Simulation summary

- alpha-quartz SiO2 (P3221), Ge on Si's site next to N on O's site, charge 0, spin 1/2, about C1 symmetry, nucleus: Si with 3 O at 1.60 to 1.61 Å and 1 N at 1.71 Å, 1.71 Å from the atom with the most spin: r2SCAN on HSE06 geometries spin-up minus spin-down electron count in the atom's Voronoi cell 0.004 electrons
- first transition state in the aqueous oxidation of the Si-H bond of SiH2(GeH3)-H (a cluster model of SiGe) by peracetic acid, 3 further explicit waters, etchant at 1 mol/L, multistep oxidation; at this point: Si-O forms and 2 H transfers: B3LYP-D4/C-PCM Si–H_LG distance (LG: leaving group) 1.491 Å, abs(ν<sub>imag</sub>) 372 cm⁻¹, Si···O distance for the bond being formed 2.015 Å, forming bond–leaving group bond angle 79 °
- a-GaZnO (Ga:Zn = 2:1), Ga atom (neighbours O at 1.82, 1.83, 1.86 and 1.93 Å; nearest metal Ga at 3.03 Å; 4.93 Å from the defect) at an O vacancy (charge +1; the missing O was bonded to 2 Ga and 1 Zn; nearest metals Ga at 1.9 Å, Zn at 2.0 Å, Ga at 2.2 Å, Ga at 3.2 Å and Ga at 3.5 Å): LAK on r2SCAN geometries (remark: a learned potential made the glass; this form is never the stable one in HSE06) s-channel spin population in the atom's projector augmented-wave sphere 0.002 electrons, p-orbital spin population in the atom's PAW sphere 0.002 electrons, d contribution to the atomic spin moment inside the PAW sphere 0.001 electrons
- titanium disilicide (Cmcm), B interstitial: r2SCAN (remark: not checked against measurements) defect formation energy relative to the lowest-energy B site at the Ti-rich limit where a native defect becomes spontaneous 2.58 eV, defect formation energy relative to the lowest-energy B site at the Si-rich limit where a native defect becomes spontaneous 1.36 eV, ΔE<sub>f</sub> relative to the most stable B site (midpoint chemical potentials) 1.97 eV
- reaction SnF<sub>3</sub>(NH<sub>2</sub>)(g) + e⁻ → SnF<sub>2</sub>(NH<sub>2</sub>)⁻(g) + F(g): r2SCAN-D4//ωB97X-D3(BJ) (remark: not checked against measurements) thermodynamic threshold (T = 0 K) 1.49 eV
- α-gallium(III) nitride, complex formed by a missing Ga atom and a Mn dopant on a Ga site, N↑ − N↓ equivalent to 1 μB at q = +2 and 2 μB at q = +1: DD-r2SCAN (remark: the spin is unsure; may be a broken-symmetry spin state; from an extrapolated curve; such barriers missed their lab check, and real ones can be far lower) E<sub>b</sub>,n (classical, CC diagram, q = +2 before capture) 2.05 eV
- diamond (carbon), interstitial H diffusion, path: the lowest for long-range travel, charge +1: HSE06 (remark: the same calculation in r2SCAN missed its lab check) migration volume ΔV<sub>m</sub> = ∂E<sub>m</sub>/∂P -0.7 Å3, dE_m/dε for in-plane biaxial strain, (001) plane (ε > 0 in tension) 37 meV/%, lowest (signed) strain coefficient of the migration energy among orientations, under uniaxial tension along [110] -3 meV/%, upper limit over orientations of the slope of hopping barrier versus tensile strain, uniaxial loading along [110] 39 meV/%
- Nb on W's site in free-standing monolayer WSSe (Janus 2H): HSE06 (remark: depends on the cell's size; such values missed their lab check) donor level (+/0) above E<sub>v</sub> -0.22 eV, donor level (+/0) below E<sub>c</sub> 2.46 eV, position of the +1/0 defect transition level relative to E<sub>vac</sub> -6.04 eV